Computed values

HSE06-D3(BJ)//r²SCAN+rVV10 run on alpha-cristobalite SiO2 (101) surface, single silanol coverage 4.9 /nm², reaction O-SiMe3* + O3 → O-SiMe2(CH2-OOOH)* (oxidant's insertion; following O-H* + SiMe3(NMe2) → O-SiMe3* + HNMe2; the grafted Si is bonded to one O of the surface), 1.63 nm² surface cell (remark: not checked against measurements; a spin crossing wasn't calculated; one determinant describes ozone poorly) finished: surface reaction barrier from the adsorbed reactant, E_act = 0.79 eV, TS energy vs. separated reactants = 0.54 eV, reverse barrier = 2.54 eV, overall energy barrier (largest rise from any state to a later one) = 0.79 eV
r²SCAN+rVV10 run on β-Si3N4(0001) with 6.0 NH2 and 6.0 NH per nm², etch step (*N)ZrF3 + HF(g) → *NH + ZrF4(g) (HF breaking the last Zr-N back bond; once the site has reacted with 2 HF; Zr in place of the reacting Si atom; the site also has a dative bond to *NH2), 1.50 nm² cell (remark: this method missed its lab check on barriers; a lower adsorbed state, with the proton already passed, may exist) finished: E(TS) − E(adsorbed reactants) = 0.95 eV
RPBE//r²SCAN+rVV10 run on Si(100)-2×1 saturated with coadsorbed OH and H (one pair per dimer, all OH on one side of the row), reaction O-H* + MgCp2 → O-Mg(C5H5)* + CpH (first ligand exchange), 1.18 nm² supercell (remark: r2SCAN+rVV10 missed its lab check on barriers; a higher saddle may lie on the way) finished: E(TS) − E(adsorbed reactants) = 0.21 eV, energy of the transition state with respect to the infinitely separated reactants = 0.89 eV, Ea,rev (from adsorbed products) = 0.55 eV, effective activation barrier E_eff (maximum height of any state above any preceding state, desorption included) = 0.89 eV
r²SCAN+rVV10 run on hydroxylated monoclinic HfO2(-111) with 2.3×10¹⁴ cm⁻² terminal and 2.3×10¹⁴ cm⁻² bridging OH groups, reaction O-H* + RuCp2 → O-Ru(C5H5)* + CpH (first ligand exchange), 1.31 nm² surface cell (remark: this method missed its lab check on barriers; the reference surface relaxed to a lower form) finished: surface reaction barrier from the adsorbed reactant, E_act = 1.91 eV, TS energy vs. separated reactants = 1.11 eV, activation energy of the reverse reaction starting from the adsorbed products = 0.56 eV, ΔE‡_overall, largest rise from any state to a subsequent one, desorption step included = 2.96 eV
r²SCAN+rVV10 run on bare (100) face of TiN, reaction [C5H7O2]* + Zr(NMe2)4 → NMe2* + [C5H7O2]Zr(NMe2)3* (Zr(NMe2)4 = tetrakis(dimethylamido)zirconium) at a full inhibitor layer of acetylacetone (enol) (bound by Hacac → C5H7O2* + ½ H2; 3.4 per nm²), 1.78 nm² supercell (remark: not checked against measurements; from a constrained structure, not a true saddle; its electronic state is in doubt) finished: ETS − EIS, with the adsorbed state as initial state (IS) = 3.88 eV
ωB97M-V//r²SCAN+rVV10 run on α-Al2O3(0001), hydroxylated, 15.3 bridging OH groups/nm², reaction O-H* + Si(nPr)Cl3 → O-Si(nPr)Cl2* + HCl (first ligand exchange), 1.37 nm² surface cell (remark: r2SCAN+rVV10 missed its lab check on barriers) finished: surface reaction barrier from the adsorbed reactant, E_act = 1.25 eV, TS energy vs. separated reactants = 0.51 eV, barrier for the back reaction out of an intermediate = 1.28 eV, ΔE‡_overall, largest rise from any state to a subsequent one, desorption step included = 1.25 eV
RPBE//r²SCAN+rVV10 run on clean Ge(001)-2×1, with its top layer of Si, reaction SiH4(g) → SiH3* + H* (dissociative adsorption) at the two atoms of one dimer (bare Si and bare Si), 2.56 nm² cell (remark: r2SCAN+rVV10 missed its lab check on barriers) finished: surface reaction barrier from the adsorbed reactant, E_act = 0.26 eV, TS energy vs. separated reactants = 0.30 eV, reverse barrier = 1.91 eV, overall energy barrier (largest rise from any state to a later one) = 0.30 eV
rev-vdW-DF2//r²SCAN+rVV10 run on otherwise H-covered 4H-SiC(0001), reaction C2H2(g) → C2H2* (addition to dangling bonds; one C atom bonds to the bare site) at a bare Si atom, a neighbouring Si bears H, 0.98 nm² cell (remark: r2SCAN+rVV10 missed its lab check on barriers) finished: surface reaction barrier from the adsorbed reactant, E_act = 0.05 eV, TS energy vs. separated reactants = -0.11 eV, reverse barrier = 1.02 eV, overall energy barrier (largest rise from any state to a later one) = 0.05 eV